First-principles data

formula	space group	method	net magnetic moment [μB/atom]
orthorhombic SnBr₂	Pnma	rev-vdW-DF2	0.00
monoclinic SbAsO₄	P2₁/m	hybrid DFT (HSE06)	0.00
tetragonal ThC₂	I4/mmm	vdW-DF3-opt2	0.00
hexagonal SrB₂	P6/mmm	DFT (r2SCAN)	0.00
monoclinic AcBiOS₂	C2/m	rev-vdW-DF2	0.00
rhombohedral Bi₄PdSe₆	R3̄m	rev-vdW-DF2	0.00
BaMn2Sb2	I4/mmm	r2SCAN+rVV10	0.00
cubic SrOsCdH₆	F4̄3m	DFT (r2SCAN)	0.00